Calculated properties

wurtzite AlN with Ga on 4.17% of the cation sites and Lu on 4.17% of the cation sites, stress-free, one quasi-random Al44Ga2Lu2N48 cell, uniform polarization reversal through the layered hexagonal structure / DFT (LDA) (remark: the same calculation in r2SCAN+rVV10 missed its lab check; real films switch at far lower fields) / Ec,int from the path's maximum slope, forward direction: 27.5 MV/cm / Ec (intrinsic, max. path slope, backward): 27.4 MV/cm
a-SiO2 terminated by OH at an areal density of 4.1 nm⁻², band of the antisymmetric C-H stretch of CH3 bonded to C (2 modes per cell) at the reacting site before the step O-H* + O-Si(nPr)Cl2* → (O)2Si(nPr)Cl* + HCl (earlier: Si(nPr)Cl3 binds at O-H and loses Cl as HCl), cell area 1.5 nm² / DFT-PBEsol (remark: not checked against measurements; one small patch, and a learned potential made the glass) / infrared intensity I⊥ (per cell, field perpendicular to the surface plane): 7.6 km/mol
hexagonal BN, C-C pair (CB–CB), at the measured lattice, charge +1, spin 1/2, about C2v symmetry, nucleus: B with 3 N at 1.44 to 1.47 Å, 2.5 Å from the atom with the most spin, mean of 2 alike / r2SCAN on HSE06 geometries (remark: in a test radical the isotropic part was over 25% off the all-electron value) / isotropic hyperfine parameter a for ¹¹B: 2.93 MHz / A_dip(¹¹B) (A∥ = A_iso + 2A_dip): 1.36 MHz
amorphous In-Zn oxide (In:Zn = 1:5), Zn atom (bonded to 4 O; 2.40 Å from the defect) at interstitial H (charge -1; as a hydroxyl; nearest metals Zn at 2.4 Å, Zn at 2.4 Å, Zn at 2.4 Å, Zn at 2.6 Å and Zn at 2.7 Å) / HSE06 on r2SCAN geometries (remark: such values missed their lab check; a learned potential made the glass; metals trap two of the electrons, and in HSE06 such forms are almost never as stable as charge +1; includes a lasting rearrangement of the glass; the sign means little, as η is near 1) / ⁶⁷Zn C_Q: -23.6 MHz